Calculated properties

Crystal, Theory, Remark, Adsorption energy relative to the free atom (negative = bound) [eV]
single Cu adatom on a single pseudomorphic layer of Au on Ru(0001), r²SCAN+rVV10, this method missed its lab check on metal adatoms; the added element's arrangement is assumed, -2.843
a single Mo adatom on one layer of pseudomorphic Ru on Cu(111), RPBE, "the same calculation in r2SCAN+rVV10 missed its lab check on metal adatoms; the adatom is partly embedded, or the surface buckles under it; the added element's arrangement is assumed", -5.597